First-principles data

| Compound | Case | Method | Remark | C_Q (e²qQ/h) of ⁷¹Ga [MHz] |
|---|---|---|---|---|
| amorphous InGaZnO4 cooled from the melt at 270 K/ps | Ga atom (bonded to 4 O; 3.16 Å from the defect) at an O vacancy holding one H (charge -1; as H on metal; the missing O was bonded to 2 In and 1 Zn; nearest metals In at 1.9 Å, In at 2.0 Å, In at 2.6 Å, Ga at 3.2 Å and Ga at 3.3 Å) | LAK on r2SCAN geometries | such values missed their lab check; a learned potential made the glass; metals trap two of the electrons, and in HSE06 such forms are almost never as stable as charge +1; includes a lasting rearrangement of the glass | -7.4 |